## Be₂Cd₂STe₃ (P4̄m2), with the lattice vectors of Be₂Zn₂STe₃
r2SCAN results
avg. NN distance rNN: 2.429 angstrom
mean distance d_avg of the 4 nearest atoms from the Cd site: 2.680 angstrom

## La₂YGe (P4/mmm)
r2SCAN results
basal-plane resistivity scaling figure of merit (ρ0λ): 13.93 10⁻¹⁶ Ω m²
ρλ product along [001]: 13.31 10⁻¹⁶ Ω m²

## HfTaNbC₂ (Imm2)
MACE-MPA-0 (machine-learned potential) results
incompressibility: 207 GPa

## RbBrF₂ (P6₃/mmc), -1% (0001) biaxial strain
AM05 results
E(ε) − E(0): 0.374 meV per atom
mean biaxial stress (tension positive): -0.211 GPa

## SrAu₂InSn (Imm2)
PBEsol results
incompressibility: 66 GPa

## titanite-type CaGe₂O₅ (C2/c), (001)-plane biaxial strain: +2%, cell clamped out of plane
r2SCAN results
avg. NN distance rNN: 1.851 angstrom
shortest Ca–X distance (X in the first shell): 2.321 angstrom
distance from Ca to its farthest first-shell neighbor: 2.504 angstrom

## BaAg2Ga3 (P6/mmm)
HSE06 results
calculated Eg: 0.0 eV

## HfRuI₆ (P3̄1m), +1.5% (0001) biaxial strain
rVV10 results
cell volume per atom: 37 A^3/atom